DFT results

DFT-PBEsol run on BaCa3Pd (space group I4mm), Au-for-Pd substitution (AuPd), substituted fraction x = 1/5 finished: ΔE_sub = -0.22 eV
DFT-r2SCAN run on CuBSe2 (space group Pna21) finished: cell volume per atom = 17.0 Å³ per atom
HISS run on ZrMnGe2 (space group P4/nmm) finished: magnetic moment = 0.97 μB per atom
DFT-r2SCAN run on CdGa4Bi4S (space group Cm), neutral missing Bi atom (VBi) (site 4 of 4), vs. pure elements, 30 atoms/cell (remark: doubtful: it includes the strain energy of another functional's geometry) finished: formation enthalpy = 2.46 eV
optB86b-vdW run on CoNiSi (space group Pnma) finished: electronic density of states near the Fermi level (within about 0.4 eV) = 0.791 states/eV per atom
DFT-r2SCAN run on Ga3As2Sb (space group P-4m2), neutral missing Ga atom (VGa) (site 2 of 3), simulation box of 24 atoms finished: mean radial shift ⟨Δr⟩ of the defect's first neighbours (negative if inward) = -0.370 angstrom, largest host-atom relaxation distance = 0.531 angstrom
PBEsol+DMFT run on NbO (space group Pm-3m) finished: maximum long-time d-shell magnetic moment in the paramagnetic phase = 0.134 μB, max. d-shell μ_inst = 1.581 μB
DFT-PBEsol run on ordered CsLi2As0.5Sb0.5 (space group Pmm2), neutral missing Cs atom (VCs) (16-fold site), vs. pure elements, 32 atoms/cell finished: formation enthalpy = 1.64 eV
DFT-r2SCAN run on Ni2V2O7 (space group C2/m) (remark: doubtful) finished: harmonic average of the effective mass of holes over crystal directions = 1.210 mₑ
DFT-PBEsol run on Sr2SiCN4 (space group C2/m), B-for-Si substitution (BSi), substituted fraction x = 1/4 finished: net spin magnetization integrated over the cell = 0.997 μB, maximum local spin moment = 0.270 μB
DFT-r2SCAN run on B5P2AsSb2 (space group C2), Bi-for-Sb substitution (BiSb), substituted fraction x = 1/8 finished: ΔE_sub = 1.10 eV
DFT-PBEsol run on VCo6Ge6(10-11) slab (space group P6/mmm), 11.2 Å thick finished: electronic density of states near the Fermi level (within about 0.2 eV) = 0.798 states/eV per atom, spin polarization near the Fermi level = 12.81 %, maximum local spin moment = 1.133 μB
DFT-HSE06 run on TiCoAl4(010) slab (space group Amm2), 5.9 Å thick (remark: doubtful: it includes the strain energy of another functional's geometry) finished: surface energy per unit area = 1.74 J/m2
DFT-PBEsol run on BaTiS4(110) slab (space group C2/c), 12.7 Å thick finished: mean nearest-neighbour distance = 2.305 angstrom, film thickness measured between the outermost atomic centers = 11.34 angstrom, minimum atomic pair distance r_min = 2.075 angstrom
DFT-PBEsol run on TaW7 (space group P-4m2), Zr-for-Ta substitution (ZrTa), substituted fraction x = 1/4 finished: ΔE_sub = 0.65 eV
DFT-PBEsol run on Al2B6N5P3 (space group P3m1), S-for-P substitution (SP) (site 1 of 3), dopant: S, 16.7% (remark: doubtful) finished: net spin magnetization integrated over the cell = 0.169 μB, maximum local spin moment = 0.018 μB
DFT-r2SCAN run on Mn6CN2 (space group P-31m), P-for-N substitution (PN), substituted fraction x = 1/6 finished: ΔE_sub = 1.29 eV
BEEF-vdW run on TaPtS2Se2 (space group Cm), freestanding sheet, 3L (remark: doubtful) finished: work function Φ = 5.09 eV
MACE-MPA-0+D3(BJ) (machine-learned potential) run on TiSnSSe3 (space group P3m1), neutral missing Sn atom (VSn) (next to 3 S and 3 Se), vs. pure elements, 36 atoms/cell finished: formation enthalpy = 2.25 eV
DFT-PBEsol run on Rb2CdSbH (space group P21/m) finished: cell volume per atom = 33.4 Å³ per atom
DFT-HSE06 run on MnFe3PtPd(110) slab (space group Pmm2), 8.5 Å thick finished: calculated E_g = 0.00 eV
OFR2 run on Ba2CaMgN8 (space group C2) finished: electronic density of states near the Fermi level (within about 0.4 eV) = 0.515 states/eV per atom
AM05 run on BaAu2O2 (space group Fddd), Sr substituting for Ba, 1 in 6 finished: calculated maximum gap around the Fermi energy = 1.607 eV, calculated gap between the highest occupied and lowest unoccupied levels = 1.607 eV
DFT-PBEsol run on Nb5Mo(110) slab (space group P4/mmm), 6.9 Å thick finished: surface energy per unit area = 2.51 J/m2